| formula | symmetry | system | functional | E_vac − E_VBM [eV] |
|---|---|---|---|---|
| Li7SbSe2(103) surface | I4/mmm | - | r²SCAN | 2.84 |
| Ag2Bi2Cs3Li(001) surface | C2/m | - | r²SCAN | 2.56 |
| SbSI (antimony sulfoiodide) | Pnma | (101) face | r²SCAN | 6.17 |
| C26H26O2N10S14(011) surface | P-1 | - | r²SCAN+rVV10 | 4.23 |
| MgTe (magnesium telluride) | P4/nmm | (001) face | r²SCAN+rVV10 | 6.06 |
| LiZr2N3 | P-3m1 | (0001) surface | r²SCAN | 3.55 |
| LiAlH4 (lithium aluminum hydride) | P21212 | (010) face | r²SCAN | 6.06 |
| Bi2Mg8Te5(11-20) surface | P3m1 | - | r²SCAN+rVV10 | 4.89 |
| BiOSSbSe(001) surface | P4/nmm | - | r²SCAN+rVV10 | 5.16 |
| InGaSnO5 | P2/m | (10-2) surface | r²SCAN | 7.42 |
| Fe3IrO6(11-20) surface | R-3 | - | r²SCAN | 5.08 |
| AgS2Tl(110) surface | P2/c | - | r²SCAN | 4.96 |